DFT results

When WGeSi in Pm, #6 (+2% (001) biaxial strain) is calculated with PET-OMAD-S (machine-learned potential), the energy difference ΔE with respect to the unstrained lattice is 15.56 meV/atom and the ⟨σ_∥⟩ (tension positive) is 8.543 GPa.
When Sc3AlN4 in R-3m (+0.75% biaxial strain in the (10-10) plane) is calculated with DFT (PBEsol), the energy difference ΔE with respect to the unstrained lattice is 1.590 meV/atom and the ⟨σ_∥⟩ (tension positive) is 3.517 GPa.